DFT results

Compound & Symmetry & Case & Theory & Electron effective mass m* [m0] \\
\hline
LiSbHf2O6 & I-42m & at 2 GPa & GGA-PBEsol & 0.47 \\